{"compound": "KAuH₃", "space_group": "No. 139", "system": "point defect Zn_{Au} (4-fold site), 1 out of 8", "method": "hybrid DFT (HSE06)", "calculated gap between filled and empty levels [eV]": 0.000}
{"compound": "Sn₇Ge₉", "space_group": "No. 156", "system": "neutral point defect V_{Sn} (site 2 of 7), 48-atom supercell", "method": "vdW-DF-C09", "calculated gap between filled and empty levels [eV]": 0.000}
{"compound": "CuBSSe", "space_group": "I212121", "system": "neutral S-on-B antisite, 32-atom cell", "method": "DFT (LDA)", "calculated gap between filled and empty levels [eV]": 0.000}
{"compound": "delafossite ScCuO2", "space_group": "R-3m", "system": "As substituting for O, 7.14% As", "method": "LC-ωPBE", "calculated gap between filled and empty levels [eV]": 5.462, "net spin moment of the cell [μB]": 1, "largest spin moment on one atom [μB]": 0.272}
{"compound": "Al₃B₃As₄Sb₂", "space_group": "No. 156", "system": "point defect Zn_{Al} (site 3 of 3), x_Zn = 8.33%", "method": "DFT (LDA)", "calculated gap between filled and empty levels [eV]": 0.000}
{"compound": "GeSi6", "space_group": "R-3m", "system": "Al substituting for Ge, 1 in 8", "method": "hybrid DFT (HSE06)", "calculated gap between filled and empty levels [eV]": 0.000}
{"compound": "WMo₃S₄Te₄", "space_group": "No. 187", "system": "point defect Br_{S} (next to 3 Mo), 1 out of 16", "method": "sX-LDA", "calculated gap between filled and empty levels [eV]": 0.000, "net spin moment of the cell [μB]": 1, "largest spin moment on one atom [μB]": 1.103}
{"compound": "CsNa₂H₃", "space_group": "No. 71", "system": "point defect Pb_{Na}, 1 out of 18", "method": "hybrid DFT (HSE06)", "calculated gap between filled and empty levels [eV]": 1.404, "net spin moment of the cell [μB]": 1, "largest spin moment on one atom [μB]": 0.249}
{"compound": "MgGaAlO4", "space_group": "Cm", "system": "neutral Al vacancy (6-fold site), 28-atom cell", "method": "DD-RSH-CAM", "calculated gap between filled and empty levels [eV]": 1.668, "net spin moment of the cell [μB]": 3, "largest spin moment on one atom [μB]": 0.829}
{"compound": "CdIn7Se8", "space_group": "Cm", "system": "far pair", "method": "PBEsol+D3", "calculated gap between filled and empty levels [eV]": 0.000}
{"compound": "Hg₃Zn₄Te₇", "space_group": "No. 8", "system": "point defect Ga_{Zn} (site 3 of 4), x_Ga = 25%", "method": "WC", "calculated gap between filled and empty levels [eV]": 0.000}
{"compound": "InAlAsSb", "space_group": "No. 8", "system": "neutral point defect As_{In} (next to 4 Sb), 32-atom supercell", "method": "DFT (r2SCAN)", "calculated gap between filled and empty levels [eV]": 0.000}
{"compound": "CsFeF₄", "space_group": "No. 57", "method": "WC", "remark": "not the ground state", "calculated gap between filled and empty levels [eV]": 0.039}
{"compound": "ZrPtS₃Te", "space_group": "No. 156", "system": "point defect As_{S} (site 3 of 3), x_As = 3.7%", "method": "optB86b-vdW", "calculated gap between filled and empty levels [eV]": 0.000}
{"compound": "8H-SiC", "space_group": "P63mc", "system": "Se substituting for C (site 4 of 4), 12.5% Se", "method": "hybrid DFT (HSE06)", "calculated gap between filled and empty levels [eV]": 0.000}
{"compound": "W2CrSe4Te2", "space_group": "P3m1", "system": "As substituting for Se (site 1 of 4), 1 in 16", "method": "DD-r2SCANH", "remark": "doubtful: the moment doesn't fit the electron count, so bands are partly filled on this k-mesh", "calculated gap between filled and empty levels [eV]": 0.000, "net spin moment of the cell [μB]": 12.5, "largest spin moment on one atom [μB]": 3.264}
{"compound": "ZrTi₂Sn₂S₁₀", "space_group": "No. 156", "system": "neutral point defect Liᵢ, 45-atom supercell", "method": "r2SCAN+D3(BJ)", "calculated gap between filled and empty levels [eV]": 0.000}
{"compound": "K₂SnZrSe₄", "space_group": "No. 10", "system": "point defect Hf_{Zr}, 1 out of 4", "method": "DFT-PBEsol", "calculated gap between filled and empty levels [eV]": 0.000}
{"compound": "CdSnPSb", "space_group": "No. 1", "method": "vdW-DF-cx", "remark": "doubtful: the k-points may have missed a band edge, or a crossing of bands", "calculated gap between filled and empty levels [eV]": 0.104}
{"compound": "3R delafossite YCuO₂", "system": "point defect W_{Cu}, 1 out of 13", "method": "hybrid DFT (HSE06)", "calculated gap between filled and empty levels [eV]": 1.406, "net spin moment of the cell [μB]": 1, "largest spin moment on one atom [μB]": 0.631}
{"compound": "Cd5ZnTe6", "space_group": "I222", "method": "vdW-DF", "calculated gap between filled and empty levels [eV]": 0.000}
{"compound": "Cd₇ZnS₈", "space_group": "No. 44", "system": "neutral point defect V_{S} (next to 5 Cd and 1 Zn), 32-atom supercell", "method": "DFT-PBEsol", "calculated gap between filled and empty levels [eV]": 0.044}
{"compound": "Hg₄S₂SeTe", "space_group": "No. 121", "method": "vdW-DF2", "calculated gap between filled and empty levels [eV]": 0.000}
{"compound": "SrVSi₂O₇", "space_group": "No. 63", "system": "point defect N_{O} (site 4 of 4), 1 out of 28", "method": "hybrid DFT (HSE06)", "calculated gap between filled and empty levels [eV]": 3.178, "net spin moment of the cell [μB]": 3, "largest spin moment on one atom [μB]": 0.777}